Calculated properties

When BaSi7P10 in P1 (ε_biax = +1.6% in the (001) plane) is calculated with r2SCAN meta-GGA, the volume is 21 Å³/atom.
We ran r2SCAN meta-GGA on Y2SnC in P63/mmc and found that its volume is 23 Å³/atom.
We ran DFT (PBEsol) on ordered PtSn0.5Si0.5 in P21/m and found that its volume is 18 Å³/atom.
We ran SevenNet-0 (machine-learned potential) on LaCdPTe in R-3m and found that its volume is 34 Å³/atom.
We ran DFT (PBEsol) on YOs3B2 in P6/mmm and found that its volume is 13 Å³/atom.
We ran PET-MAD-S 1.6 (machine-learned potential) on ordered Rb1.5K0.5CaPb in Pm and found that its volume is 52 Å³/atom.
We ran rev-vdW-DF2 on Nb2ZrSeTe5 in P3m1 (+1.2% biaxial strain in the (0001) plane) and found that its volume is 27 Å³/atom.
When ordered SnS0.75Te0.25 in Cmmm is calculated with PET-MAD-S 1.6 (machine-learned potential), the volume is 27 Å³/atom.
When Ni5Al in P4/mmm is calculated with DFT (PBEsol), the volume is 11 Å³/atom.
We ran r2SCAN+D3(BJ) on TiMo2S2Se4 in P3m1 (uniaxial strain ε = -1% along [1-100]) and found that its volume is 20 Å³/atom.
We ran r2SCAN meta-GGA on CoCuAuNi2 in P4mm (ε_biax = -1.6% in the (001) plane) and found that its volume is 12 Å³/atom.
We ran DFT (PBEsol) on ordered Ge1.5Si1.5N4 in R3 and found that its volume is 10 Å³/atom.